Simulation summary

splitting of Mo(CO)2(NO)* into co-products Mo(CO)2* and NO* on the (321) face of molybdenum
functional: harmonic transition-state theory on rev-vdW-DF2
remark: this method missed its lab check on barriers; the saddle has no imaginary mode on a rigid slab
log10 of the forward rate constant in s⁻¹ (200 °C): 5.1
log10 of the forward rate constant in s⁻¹ (300 °C): 6.5
log10 of the forward rate constant in s⁻¹ (400 °C): 7.4
log10 of the backward rate constant in s⁻¹ (300 °C, per site at unit coverages): 6.8

reaction Ru(C2H5)Cp(CO)2* → RuCp(CO)2* + C2H5* on Ru(0001) precovered with 3.8 NH per nm², surface cell area 1.59 nm²
functional: harmonic transition-state theory on rev-vdW-DF2
remark: this method missed its lab check on clean surfaces' barriers; may be too fast, as any rise to the separated fragments isn't counted
log10 of the forward rate constant in s⁻¹ (200 °C): 6.5
log10 of the forward rate constant in s⁻¹ (300 °C): 7.8
log10 of the forward rate constant in s⁻¹ (400 °C): 8.7
log10 of the reaction probability per collision from the gas (300 °C, if the layer doesn't block it): 0.0